DFT results

| compound | symmetry | system | functional | calculated electronic band gap [eV] | experimental value |
|---|---|---|---|---|---|
| rock-salt muriate of potash | Fm-3m, no. 225 | - | DFT (PBE) | 5.31 | band gap = 8.5 eV (rock-salt, approximate) |
| Ti-Ag compound TiAg | P4/nmm, no. 129 | (110) surface, 8.0 Å film | DFT-LDA | 0.00 | - |
| Cs2AgInBrCl5 | I4mm, no. 107 | - | DFT (PBEsol) | 0.59 | - |
| elemental lead | - | (001)-oriented slab, about 7 Å thick | revPBE | 0.00 | - |
| arsenious sulfide | P2_1/c, no. 14 | atomically thin sheet, 2 layers | HSE06 hybrid DFT | 2.60 | bulk As2S3 (monoclinic, P21/c): band gap = 2.5 eV |
| IrCo2 | C2/c | (001) surface, 8.3 Å film | DFT (PBE) | 0.00 | - |
| magnesium monoxide | P4_2/mnm, no. 136 | - | HSE06@PBE | 5.22 | MgO (rock-salt, Fm-3m): band gap = 7.8 eV (approximate) |
| Cd2ZnS2Se | Imm2, no. 44 | (010) surface, 6.2 Å film | HSE06@PBE | 2.39 | - |